First-principles data

With transition-state theory on ωB97M(2)//PBE0-D3(BJ), we obtain for the gas-phase reaction B(OMe)3 + NH3 → B(NH2)(OMe)2 + MeOH (remark: not checked against measurements; the barrier from the reactants' complex may be much higher) a log10 of the rate per molecule in s⁻¹ at a co-reactant partial pressure of 100 Pa and 200 °C of -9.6, a log10 of the rate per molecule in s⁻¹ at a co-reactant partial pressure of 100 Pa and 300 °C of -7.5 and a log10 of the rate per molecule in s⁻¹ at a co-reactant partial pressure of 100 Pa and 400 °C of -6.0.